crystal & symmetry & system & method & result \\
\hline
FePt2Au & - & (11-20) film, about 8 Å thick, with Ag for the outermost Au & DFT-PBEsol & mean nearest-neighbor separation 2.585 Å; vertical distance between the top and bottom atoms 7.177 Å; nearest-neighbour distance from a substitution site to the rest of the slab 2.736 Å \\
InSbSeTe$_2$ & #166 & 2D sheet, 1 layer & GW (G0W0 from r2SCAN) & calculated bandgap 1.12 eV \\
Al$_2$In$_2$TiHf$_3$ & #107 & - & DFT-PBEsol & v$_L$ (polycrystal) 4.458 km/s; polycrystalline shear wave velocity 2.458 km/s; Debye temperature (elastic) 306.0 K \\
Zn$_2$Pt$_3$ & #123 & (110) surface, 6.0 Å film & DFT (r2SCAN) & electron work function 5.08 eV \\
Sn$_2$ZnPt$_9$ & #123 & Sb$_{Sn}$ defect, 1 in 8 & PET-OMAD-S (machine-learned potential) & substitutional energy 0.74 eV \\
Al$_3$InN$_4$ & #160 & (11$\bar{2}$0) surface, 4.8 Å film & hybrid DFT (HSE06) & calculated direct gap E$_g$,dir 2.043 eV \\
BiNiTe & #156 & - & hybrid DFT (HSE06) & electronic density of states near the Fermi level (within about 0.4 eV) 0.331 states/eV per atom \\
Al$_3$Ga$_3$ScN$_7$ & #8 & - & DFT (r2SCAN) & formation energy -1.23 eV per atom \\